o-hafnium oxide (space group Pca2<sub>1</sub>, no. 29), Ta<sub>Hf</sub>–Si<sub>Hf</sub> complex, charge -2, spin 1/2, about C1 symmetry, nucleus: Ta with 7 O at 1.99 to 2.34 Å, part of the defect and with the most spin by PBEsol on HSE06 geometries (remark: the electron may be partly the host's own) => local spin population from Voronoi analysis 0.612 electrons